With HISS, we obtain for interstitial H in a non-crystalline In-Ga-Zn mixed oxide (In:Ga:Zn = 2:2:1 by moles of metal) (168-atom sample no. 1, Fermi level at the conduction band minimum, against ½H2) (remark: a learned potential made the glass; not checked against measurements) a formation energy at the most stable site in charge state +1 of -0.87 eV and a minimum E_form over sites (q = -1, hydroxyl next to 2 trapped electrons) of 0.06 eV.
With rev-vdW-DF2, we obtain for the band of the Hf-O stretch of OH bonded to Hf and Zr (one mode per cell) at the reacting site after the step O-H* + ZrCl4 → O-ZrCl3* + HCl on hydroxyl-terminated monoclinic HfO2(-111) with 2.3 terminal and 2.3 bridged OH per nm² (1.3 nm² cell) (remark: the product may have lower forms) an avg. bond length (stretching bonds) of 2.157 Å.
With PBEsol on r2SCAN geometries, we obtain for Zn impurity in nickel disilicide in Fm-3m, no. 225 (rich limits set by the pure elements or spontaneous vacancies, ignoring other compounds) (remark: the same calculation in r2SCAN missed its lab check; this route is in doubt) an equilibrium activation energy for diffusion by the Si vacancy mechanism, relative to its most stable site (Ni-rich limit) of 1.49 eV and an equilibrium activation energy for diffusion by the Si vacancy mechanism, relative to its most stable site (Si-rich limit) of 2.17 eV.
Calculations on Si(111), with one OH on each top Si atom, after replacing 5.2 OH per nm² by Cl (1.15 nm² cell) with r2SCAN+rVV10 yield a back-bond scission count per cell of 0.
Calculations on a surface Zn atom (bonded to 3 O, and to N of the adsorbate; level with the adsorbate-free surface's top heavy atom; one of 2 alike) beside the adsorbed product of the step Zr(NMe2)4 → Zr(NMe2)3* + NMe2* on clean wz-ZnO(10-10) surface (coverage 0.75 per nm²) with PBEsol ΔSCF on r2SCAN+rVV10 geometries (remark: its lab check passed, but had no case like this; the product may have lower forms) yield a XPS chemical shift of Zn 2p3/2 from the substrate component of 0.50 eV.
With HSE06 on r2SCAN+rVV10 geometries, we obtain for m-phase Hf0.5Zr0.5O2 (P21/c) containing scandium at 6.25% and phosphorus at 6.25% of all cations (stress-free, one quasi-random Hf14Zr14Sc2P2O64 cell) (remark: not checked against measurements) a top of the occupied states relative to that of the polar Pca2_1 phase, anion-aligned of -0.01 eV and a CBO with respect to the polar Pca21 phase, aligned at the anions of -0.04 eV.
Calculations on the reaction PH3(g) → PH2* + H* (dissociative adsorption; PH2 goes to the Al rest atom and H to the Al adatom) at an adatom and the nearest rest atom (bare Al and bare Al) on clean AlN(0001)-(2×2) surface with Al adatoms (1.00 nm² cell) with HSE06-D3(BJ)//r2SCAN+rVV10 (remark: r2SCAN+rVV10 missed its lab check on barriers; a lower path may exist; one fragment hasn't reached its own site; other bonds change too) yield an E_a (reverse) of 1.40 eV.
Calculations on Ti(OiPr)4 adsorbed on bare Pt(111) (coverage 0.60 per nm², intact) with rev-vdW-DF2 yield a min. d(Ti–Pt), adsorbate Ti to surface Pt of 2.83 Å.